Within PBEsol+DMFT, TaSn$_{2}$VTe$_{7}$Se (Pm) is found to have a largest persistent d-electron local moment in the paramagnet of 0.826 Bohr magnetons, a maximum instantaneous local moment of a d shell of 2.071 Bohr magnetons and a mass enhancement factor of 1.301.
Within PBEsol+DMFT, CoZr$_{2}$As$_{2}$ (P6$_{3}$/mmc) is found to have a largest persistent d-electron local moment in the paramagnet of 0.521 Bohr magnetons, a maximum instantaneous local moment of a d shell of 1.406 Bohr magnetons and a mass enhancement factor of 1.928.
SnAlCo$_{4}$Mn$_{2}$ (R$\bar{3}$m) was studied in PBEsol+DMFT, where its largest persistent d-electron local moment in the paramagnet equals 3.425 Bohr magnetons and its maximum instantaneous local moment of a d shell equals 3.605 Bohr magnetons.
Within PBEsol+DMFT, Zn$_{4}$Co$_{3}$Fe (P4/mmm) is found to have a largest persistent d-electron local moment in the paramagnet of 2.048 Bohr magnetons and a maximum instantaneous local moment of a d shell of 2.409 Bohr magnetons.
Within PBEsol+DMFT, RhTiCaP$_{2}$ (I$\bar{4}$m2) is found to have a largest persistent d-electron local moment in the paramagnet of 0.278 Bohr magnetons, a maximum instantaneous local moment of a d shell of 1.655 Bohr magnetons and a mass enhancement factor of 1.172.
Within PBEsol+DMFT, CrCdKBr$_{6}$ (P312) ((0001)-plane biaxial strain: +1%, cell clamped out of plane) is found to have a largest persistent d-electron local moment in the paramagnet of 3.166 Bohr magnetons and a maximum instantaneous local moment of a d shell of 3.334 Bohr magnetons.
Cr$_{2}$Cu$_{2}$Ba$_{2}$TeS$_{5}$ (Pm) was studied in PBEsol+DMFT, where its largest persistent d-electron local moment in the paramagnet equals 3.219 Bohr magnetons and its maximum instantaneous local moment of a d shell equals 3.414 Bohr magnetons.
InMnNb$_{2}$ (P4/mmm) was studied in PBEsol+DMFT, where its largest persistent d-electron local moment in the paramagnet equals 0.285 Bohr magnetons, its maximum instantaneous local moment of a d shell equals 1.885 Bohr magnetons and its mass enhancement factor equals 1.234.
Within PBEsol+DMFT, GaCo$_{3}$ (Pm$\bar{3}$m) (ε$_{biax}$ = +2% in the (001) plane) is found to have a largest persistent d-electron local moment in the paramagnet of 0.856 Bohr magnetons, a maximum instantaneous local moment of a d shell of 1.598 Bohr magnetons and a mass enhancement factor of 2.353.
Fe$_{2}$MgSr$_{3}$O$_{9}$ (P$\bar{3}$m1) (ε$_{biax}$ = -1.5% in the (0001) plane) was studied in PBEsol+DMFT, where its largest persistent d-electron local moment in the paramagnet equals 2.844 Bohr magnetons and its maximum instantaneous local moment of a d shell equals 3.112 Bohr magnetons.
Within PBEsol+DMFT, AgCo (P4/nmm) (cell parameters taken from CoPt) is found to have a largest persistent d-electron local moment in the paramagnet of 0.985 Bohr magnetons, a maximum instantaneous local moment of a d shell of 1.645 Bohr magnetons and a mass enhancement factor of 3.013.
Within PBEsol+DMFT, Sc7Ni2Te2 (Imm2) is found to have a largest persistent d-electron local moment in the paramagnet of 0.000 Bohr magnetons, a maximum instantaneous local moment of a d shell of 1.035 Bohr magnetons and a mass enhancement factor of 1.022.